r²SCAN+rVV10 predicts that rutile-structured TiO$_{2}$ ((110) film at -2% biaxial strain, space group Imma, the ideal rutile cell's axes a ≤ b) (remark: this method missed its lab check; r2SCAN+rVV10 missed a lab check of how strain shifts anatase's soft mode; undoped rutile TiO2 comes out much too soft) has a soft-mode frequency along a of 108 cm-1, a soft-mode frequency along b of 108 cm-1, a soft-mode frequency along c of 109 cm-1, a soft-mode share of the ionic permittivity along a of 0.26, a soft-mode share of the ionic permittivity along b of 0.26 and a soft-mode share of the ionic permittivity along c of 0.39.

HSE06 on r²SCAN geometries predicts that an O atom (bonded to 1 In, 1 Ga and 1 Zn; 3.13 Å from the defect) at an O vacancy (charge 0; the missing O was bonded to 1 In, 1 Ga and 1 Zn; nearest metals In at 1.6 Å, Ga at 1.7 Å, Zn at 1.8 Å, In at 3.7 Å and Zn at 4.0 Å) in a-InGaZnO$_{4}$ (low density, 4.75 g/cc) (remark: such values missed their lab check; a learned potential made the glass) has a quadrupole coupling C_Q of ¹⁷O of 4.96 MHz.

r²SCAN+rVV10 predicts that substitutional defect P_Se in an unsupported 1T-ZrSe$_{2}$ sheet one monolayer thick (remark: depends on the cell's size; not checked against measurements) has a formation energy when neutral (from black P and solid Se) of 2.20 eV.

r2SCAN meta-GGA gives a Ga atom (bonded to 4 O; 3.88 Å from the defect) at an O vacancy holding one H (charge -1; as H on metal; the missing O was bonded to 4 Zn; nearest metals Zn at 1.4 Å, Zn at 1.6 Å, Zn at 1.8 Å, Zn at 2.2 Å and Zn at 3.6 Å) in amorphous oxide of Ga and Zn in the atomic ratio 1:5 (remark: such values missed their lab check; a learned potential made the glass; metals trap two of the electrons, and in HSE06 such forms are almost never as stable as charge +1) a quadrupole coupling C_Q of ⁷¹Ga of 29.7 MHz and a field-gradient asymmetry η of 0.62.

r²SCAN+rVV10//rev-vdW-DF2 predicts that SiH$_{3}$OC(CH$_{3}$)(CHC(CH$_{3}$)(O))(a) fragmentation to acac(a) + SiH$_{3}$(a) on (111)-oriented NiSi$_{2}$ with a terminating layer of Si (acac: acetylacetonate) (remark: the same calculation in rev-vdW-DF2 missed its lab check) has an energy of the transition state relative to the gas-phase reactant of -0.97 eV.

PBE0-D3(BJ)//ωB97X-D3(BJ) gives the CoH⁺ + CO + 2e⁻ channel in electron ionization of gas-phase CoH(CO) (remark: not checked against measurements) a thermochemical threshold energy at 0 K of 9.53 eV.

LAK on r²SCAN geometries gives P63mc 4H-SiC with 0.781% substitution of C by N (3.8×10²⁰ cm⁻³) (periodic array of neutral dopants, site beside 4 Si (hexagonal), at the undoped r2SCAN lattice, site symmetry 3m, no spin-orbit coupling) (remark: not checked against measurements; another form is close in energy, and other methods may prefer it) a Fermi level above the conduction band edge (undoped host with as many electrons in jellium) of 0.207 eV.

DFT-LDA gives Pbca-phase ZrO$_{2}$:Al (Al on 6.25% of cation sites) with compensating vacancies on 1.56% and further uncompensated vacancies on 3.12% of O sites (stress-free, one quasi-random Zr30Al2O61 cell) (remark: not checked against measurements) a shortest edge of the pseudocubic cell of 4.974 Å, a middle edge of the pseudocubic cell of 5.003 Å and a longest edge of the pseudocubic cell of 5.166 Å.

r²SCAN ΔSCF on r²SCAN+rVV10 geometries gives an O atom (in CH3O3S; bonded to S, and to 3 Mg of the surface) of the adsorbed product of the step OH* + MeSO3H → O3SMe* + H2O on hydroxylated MgO(111), with 13.1 bridging OH per nm² (coverage 1.09 per nm²) (remark: not checked against measurements; the product may have lower forms) a core-level O 1s binding-energy shift (relative to O bonded to S in gaseous MeSO3H) of -2.89 eV, an initial-state part of the O 1s shift (relative to O bonded to S in gaseous MeSO3H) of -1.48 eV and a final-state (screening) part of the O 1s shift (relative to O bonded to S in gaseous MeSO3H) of -1.41 eV.

r2SCAN meta-GGA predicts that the P63mc phase of ZnO incorporating 2.6×10²¹ Ti atoms per cm³ in place of 6.25% of its Zn atoms (periodic array of neutral dopants, at the undoped r2SCAN lattice, no spin-orbit coupling) (remark: not checked against measurements) has a shift on doping of the lowest level into which the valence band edge splits (majority spin) of -0.611 eV, a spectral weight of the lowest level into which the valence band edge splits (majority spin) of 9 %, a shift on doping of the second-lowest level into which the valence band edge splits (majority spin) of -0.019 eV and a spectral weight of the second-lowest level into which the valence band edge splits (majority spin) of 72 %.

harmonic transition-state theory on r²SCAN+rVV10//rev-vdW-DF2 gives CH$_{3}$OH* dissociation into CH$_{3}$* and OH* on F-precovered Mo(110) (7.1 F/nm²) (1.12 nm² cell) (remark: the same calculation in rev-vdW-DF2 missed its lab check on clean surfaces' barriers; the barrier may be too high, as the path starts above the reactants' lowest state; the layer rearranges into a higher form than its reference, and a lower one may exist) a log10 of the forward rate constant in s⁻¹ (200 °C) of 1.2, a log10 of the forward rate constant in s⁻¹ (300 °C) of 3.6, a log10 of the forward rate constant in s⁻¹ (400 °C) of 5.2 and a log10 of the reaction probability per collision from the gas (300 °C, if the layer doesn't block it) of -4.6.

r²SCAN+rVV10//rev-vdW-DF2 predicts that the reaction HCl* → Cl* + H* on Al/Ni-terminated NiAl(110) precovered with 8.5 Cl per nm² (0.94 nm² cell) (remark: not checked against measurements) has a reaction energy (each species adsorbed separately) of 0.15 eV.

ωB97M-V//ωB97X-D3(BJ) gives the gas-phase dissociation Ru(allyl)I(CO)3⁻ (rearranged) → Ru(allyl)I(CO)2⁻ + CO (remark: not checked against measurements) a dissociation energy at 0 K of 0.44 eV.

r²SCAN+rVV10 gives the reaction BH2* → BH* + H* (decomposition of an adsorbed fragment; the group's H moves to a surface Si atom that is three or more bonds from its site, and its B atom bonds to a surface Si atom that is two bonds from its site) at the two atoms of one dimer (Si-BH2 and Si-H) on otherwise clean Si(001)-2×1 with an in-plane strain of +1.5% (2.44 nm² cell) (remark: not checked against measurements; a bare dimer is flat rather than buckled in some state; on this stretched face a flat dimer may be lower; the surface rearranged as it relaxed) a reaction energy (to the product, at the best site found) of -0.85 eV.

binary-encounter-Bethe (BEB) theory on Hartree-Fock orbitals with an ωB97M-V threshold predicts that gaseous LaCl2 (name: lanthanum dichloride) (remark: not checked against measurements; Hartree-Fock's electronic state may differ from DFT's) has a peak total electron-impact ionization cross section of 12.5 Å² and an electron energy at the peak of the ionization cross section of 61 eV.

r2SCAN meta-GGA predicts that a substitutional vanadium impurity at the silicon site in 4H-SiC (on the quasi-cubic site of Si, net spin 1 μB at charge 0 and 2 μB at charge -1) (remark: this method missed its lab check) has a transition level above valence band (0/-1) of 1.76 eV and a transition level below conduction band (0/-1) of 0.85 eV.